Calculated properties

Formula	System	Theory	Remark	Result
SiGe (F-43m) with O replacing 1.56% of the Si atoms (3.7×10²⁰ cm⁻³)	chemically ordered alloy, ordered neutral dopants, lattice constants fixed at pristine r2SCAN values, dopant site symmetry 3m, SOC neglected	LAK on r²SCAN geometries	not checked against measurements; another form is close in energy, and other methods may prefer it	conduction valley offset ΔE_L from the band edge (undoped host) 0.451 eV
GaSb (F-43m) with Zn replacing 1.56% of the Ga atoms (2.7×10²⁰ cm⁻³)	regular array of uncharged dopant atoms, r2SCAN+rVV10-optimized cell of the undoped host, spin-orbit effects omitted	LAK on r²SCAN geometries	not checked against measurements	conduction valley offset ΔE_L from the band edge (undoped host) 0.129 eV; change with doping in the height of the L valley above the conduction band edge -0.004 eV; CBM-referenced energy of the pristine host's conduction valley at 0.81 of the Γ→X path 0.464 eV; change with doping in the height above the conduction band edge of the valley lying 0.81 of the way from Γ to X -0.005 eV